DFT results

Task: estimate the PBE0-D3(BJ) result for gaseous B(NMe2)2(OiPr).
Answer: shortest B-N distance (centre to ligand) 1.422 Å, longest B-N distance (centre to ligand) 1.433 Å, B-O distance (centre to ligand) 1.386 Å, intrinsic atomic orbital charge on the central B 0.47 e and Bader charge on the central B 2.29 e